Computed values

formula  symmetry  functional  result
CdSiN2  I-42d  r²SCAN  Cd root mean square displacement (1D RMSD) at 298 K 0.075 Å; Si root mean square displacement (1D RMSD) at 298 K 0.054 Å; N root mean square displacement (1D RMSD) at 298 K 0.065 Å
antifluorite Mg2Sn  Fm-3m  r²SCAN  Mg root mean square displacement (1D RMSD) at 298 K 0.112 Å; Sn root mean square displacement (1D RMSD) at 298 K 0.095 Å
Ni2MnGa  I4/mmm  r²SCAN  Ni root mean square displacement (1D RMSD) at 298 K 0.075 Å; Mn root mean square displacement (1D RMSD) at 298 K 0.071 Å; Ga root mean square displacement (1D RMSD) at 298 K 0.072 Å
BaCaGe  P4/nmm  r²SCAN  Ba root mean square displacement (1D RMSD) at 298 K 0.149 Å; Ca root mean square displacement (1D RMSD) at 298 K 0.113 Å; Ge root mean square displacement (1D RMSD) at 298 K 0.114 Å
lanthanum yttrium oxide (LaYO3)  P21/m  r²SCAN  La root mean square displacement (1D RMSD) at 298 K 0.075 Å; Y root mean square displacement (1D RMSD) at 298 K 0.072 Å; O root mean square displacement (1D RMSD) at 298 K 0.091 Å
ordered Mg0.5Zn0.5O  P3m1  r²SCAN  Mg root mean square displacement (1D RMSD) at 298 K 0.079 Å; Zn root mean square displacement (1D RMSD) at 298 K 0.083 Å; O root mean square displacement (1D RMSD) at 298 K 0.081 Å
chalcopyrite-ordered In0.5Ga0.5As  -  r²SCAN+rVV10  In root mean square displacement (1D RMSD) at 298 K 0.105 Å; Ga root mean square displacement (1D RMSD) at 298 K 0.099 Å; As root mean square displacement (1D RMSD) at 298 K 0.094 Å
Mo5Ge3  I4/mcm  r²SCAN  Mo root mean square displacement (1D RMSD) at 298 K 0.062 Å; Ge root mean square displacement (1D RMSD) at 298 K 0.065 Å
RbSmSe2  R-3m  r²SCAN+rVV10  Rb root mean square displacement (1D RMSD) at 298 K 0.128 Å; Sm root mean square displacement (1D RMSD) at 298 K 0.094 Å; Se root mean square displacement (1D RMSD) at 298 K 0.098 Å
CaPtIn2  Cmcm  r²SCAN  Ca root mean square displacement (1D RMSD) at 298 K 0.106 Å; Pt root mean square displacement (1D RMSD) at 298 K 0.088 Å; In root mean square displacement (1D RMSD) at 298 K 0.092 Å
AcSI  R-3m  r²SCAN+rVV10  Ac root mean square displacement (1D RMSD) at 298 K 0.106 Å; S root mean square displacement (1D RMSD) at 298 K 0.109 Å; I root mean square displacement (1D RMSD) at 298 K 0.131 Å
SrV4O10  P-1  r²SCAN+U  Sr root mean square displacement (1D RMSD) at 298 K 0.096 Å; V root mean square displacement (1D RMSD) at 298 K 0.069 Å; O root mean square displacement (1D RMSD) at 298 K 0.092 Å
NiAs-type MgSe  P63/mmc  r²SCAN  Mg root mean square displacement (1D RMSD) at 298 K 0.105 Å; Se root mean square displacement (1D RMSD) at 298 K 0.086 Å
Gd3Sb5O12  I-43m  r²SCAN  Gd root mean square displacement (1D RMSD) at 298 K 0.080 Å; Sb root mean square displacement (1D RMSD) at 298 K 0.078 Å; O root mean square displacement (1D RMSD) at 298 K 0.095 Å
ABW-type LiZnAsO4·H2O  -  r²SCAN  Li root mean square displacement (1D RMSD) at 298 K 0.127 Å; Zn root mean square displacement (1D RMSD) at 298 K 0.107 Å; H root mean square displacement (1D RMSD) at 298 K 0.284 Å; As root mean square displacement (1D RMSD) at 298 K 0.093 Å; O root mean square displacement (1D RMSD) at 298 K 0.141 Å
B2 MnNi  Pm-3m  r²SCAN  Mn root mean square displacement (1D RMSD) at 298 K 0.066 Å; Ni root mean square displacement (1D RMSD) at 298 K 0.068 Å
pyrite-type CdS2  Pa-3  r²SCAN  Cd root mean square displacement (1D RMSD) at 298 K 0.120 Å; S root mean square displacement (1D RMSD) at 298 K 0.100 Å
Na4UO5  I4/m  r²SCAN  Na root mean square displacement (1D RMSD) at 298 K 0.111 Å; U root mean square displacement (1D RMSD) at 298 K 0.068 Å; O root mean square displacement (1D RMSD) at 298 K 0.091 Å
AcBr3  P63/m  r²SCAN+rVV10  Ac root mean square displacement (1D RMSD) at 298 K 0.105 Å; Br root mean square displacement (1D RMSD) at 298 K 0.118 Å
Lu6RuO12  R-3  r²SCAN  Lu root mean square displacement (1D RMSD) at 298 K 0.067 Å; Ru root mean square displacement (1D RMSD) at 298 K 0.055 Å; O root mean square displacement (1D RMSD) at 298 K 0.079 Å
LaPd2Ga2  P4/nmm  r²SCAN  La root mean square displacement (1D RMSD) at 298 K 0.113 Å; Pd root mean square displacement (1D RMSD) at 298 K 0.125 Å; Ga root mean square displacement (1D RMSD) at 298 K 0.123 Å
CuInF6  R-3  r²SCAN  Cu root mean square displacement (1D RMSD) at 298 K 0.076 Å; In root mean square displacement (1D RMSD) at 298 K 0.081 Å; F root mean square displacement (1D RMSD) at 298 K 0.110 Å
Sm2SiO4Te  Pbcm  r²SCAN  Sm root mean square displacement (1D RMSD) at 298 K 0.076 Å; Si root mean square displacement (1D RMSD) at 298 K 0.063 Å; O root mean square displacement (1D RMSD) at 298 K 0.079 Å; Te root mean square displacement (1D RMSD) at 298 K 0.084 Å
Ba3AlS4Cl  Pnma  r²SCAN+rVV10  Ba root mean square displacement (1D RMSD) at 298 K 0.109 Å; Al root mean square displacement (1D RMSD) at 298 K 0.091 Å; S root mean square displacement (1D RMSD) at 298 K 0.114 Å; Cl root mean square displacement (1D RMSD) at 298 K 0.134 Å
Sr4AlRuO8  Cmmm  r²SCAN  Sr root mean square displacement (1D RMSD) at 298 K 0.074 Å; Al root mean square displacement (1D RMSD) at 298 K 0.062 Å; Ru root mean square displacement (1D RMSD) at 298 K 0.052 Å; O root mean square displacement (1D RMSD) at 298 K 0.081 Å
Ni2GaSbO6  R3  r²SCAN+U  Ni root mean square displacement (1D RMSD) at 298 K 0.062 Å; Ga root mean square displacement (1D RMSD) at 298 K 0.061 Å; Sb root mean square displacement (1D RMSD) at 298 K 0.051 Å; O root mean square displacement (1D RMSD) at 298 K 0.067 Å
Ag2ZnSiS4  Pc  r²SCAN  Ag root mean square displacement (1D RMSD) at 298 K 0.167 Å; Zn root mean square displacement (1D RMSD) at 298 K 0.121 Å; Si root mean square displacement (1D RMSD) at 298 K 0.096 Å; S root mean square displacement (1D RMSD) at 298 K 0.114 Å
RhSnTe  P21/c  r²SCAN  Rh root mean square displacement (1D RMSD) at 298 K 0.067 Å; Sn root mean square displacement (1D RMSD) at 298 K 0.077 Å; Te root mean square displacement (1D RMSD) at 298 K 0.072 Å
Sr2CaBiN  P4/mmm  r²SCAN+rVV10  Sr root mean square displacement (1D RMSD) at 298 K 0.100 Å; Ca root mean square displacement (1D RMSD) at 298 K 0.116 Å; Bi root mean square displacement (1D RMSD) at 298 K 0.097 Å; N root mean square displacement (1D RMSD) at 298 K 0.086 Å
double perovskite La2CoTiO6  -  r²SCAN+U  La root mean square displacement (1D RMSD) at 298 K 0.075 Å; Co root mean square displacement (1D RMSD) at 298 K 0.066 Å; Ti root mean square displacement (1D RMSD) at 298 K 0.064 Å; O root mean square displacement (1D RMSD) at 298 K 0.084 Å
NH4Gd(C2O4)2·H2O  P2/c  r²SCAN+rVV10  N root mean square displacement (1D RMSD) at 298 K 0.169 Å; H root mean square displacement (1D RMSD) at 298 K 0.211 Å; Gd root mean square displacement (1D RMSD) at 298 K 0.099 Å; C root mean square displacement (1D RMSD) at 298 K 0.116 Å; O root mean square displacement (1D RMSD) at 298 K 0.142 Å
indium monosulfide (InS)  Pnnm  r²SCAN  In root mean square displacement (1D RMSD) at 298 K 0.116 Å; S root mean square displacement (1D RMSD) at 298 K 0.111 Å